DFT results

zinc blende Ga0.75Sc0.25N doped with 2.08% La on the cation sites, stress-free, one quasi-random Ga35Sc12LaN48 cell by r2SCAN+rVV10 => mean Ga charge state from Bader partitioning, positive for electron loss 1.62 e, mean Sc charge state from Bader partitioning, positive for electron loss 1.88 e, mean La charge state from Bader partitioning, positive for electron loss 1.80 e, mean N charge state from Bader partitioning, positive for electron loss -1.69 e
PPtY (P-6m2), r2SCAN structure by LAK + Boltzmann transport with a constant mean free path (remark: the same calculation in r2SCAN missed its lab check) => apparent carrier concentration from the magnitude of the mean Hall coefficient at 295 K 1.90 ×10²² cm⁻³, μH/λ at 295 K (mean free path λ in nm) 1.76 cm²/Vs
free pair of neutral chlorine atoms, lowest electronic state found, relative to the separate atoms by scalar-relativistic CCSD(T) (remark: not checked against measurements) => V(r = 0.35 Å) 1824.0 eV, V(r = 0.4 Å) 1291.8 eV, V(r = 0.45 Å) 939.9 eV, V(r = 0.5 Å) 704.3 eV, V(r = 0.6 Å) 427.0 eV, V(r = 0.7 Å) 279.9 eV
surface reaction Co(CH3C(O)CHC(CH2)O)(ads) → Co(ads) + CH3C(O)CHC(CH2)O(ads) on CoAl(110), Al/Co-terminated by optB88-vdW//rev-vdW-DF2 (remark: the same calculation in rev-vdW-DF2 missed its lab check; the saddle has no imaginary mode on a rigid slab; the program warned about an electronic state) => barrier height from the adsorbed reactant to the transition state 0.51 eV
amorphous InGaO_x (In/Ga = 1/2), H atom (neighbours Ga at 1.55 Å (which has 3 O); nearest O at 2.81 and 2.82 Å) at an O vacancy holding two H (charge +1; as two H on metals; the missing O was bonded to 1 In and 2 Ga; nearest metals Ga at 1.8 Å, In at 2.4 Å, In at 3.1 Å, Ga at 3.3 Å and Ga at 3.4 Å) by HSE06 on r2SCAN geometries (remark: a learned potential made the glass; this form is never the stable one in HSE06) => isotropic hyperfine coupling a_iso(¹H) 18.5 MHz, principal hyperfine parameter Aii of ¹H (smallest in magnitude) 16.2 MHz, principal ¹H hyperfine coupling constant of intermediate magnitude 16.7 MHz, ¹H HFCC (largest-magnitude principal component) 22.7 MHz
H migration toward the Si-terminated (111) face of CoSi2 from below, the most weakly bound atom of an adsorbed layer of 10.1 H atoms/nm² (5 per cell), with the others left on the surface, from its most stable site up to 2.58 Å deep to that on the surface by rev-vdW-DF2 (remark: not checked against measurements; the thin clean slab is slightly more stable with its upper planes slid; the saddle leads to a state with another adatom moved) => overall ΔE‡ (no ZPE correction) 0.46 eV
non-crystalline Al2O3 carrying 7.2 fluorine atoms per nm² of surface, Cl atom (bonded to Ta; Cl-Ta 2.26 Å; one of 2 alike) of intact adsorbed TaCl5, coverage 0.90 per nm² by PBEsol ΔSCF on r2SCAN+rVV10 geometries (remark: its lab check passed, but had no case like this; one small patch, and a learned potential made the glass; the surface is metastable, as it has a lower form; a bond of the surface opens) => Cl 2p3/2 core ionization energy (relative to the vacuum level of the surface with no adsorbate, calibrated using one experimental peak) 205.57 eV
RuO4 adsorption complex on fully NH-terminated TiN(111), the NH sitting in the following N layer positions, coverage 1.08 per nm², intact by RPA@PBEsol//r2SCAN+rVV10 (remark: not checked against measurements; an idealized termination; a bond of the surface opens) => adsorption energy (negative if bound) -2.43 eV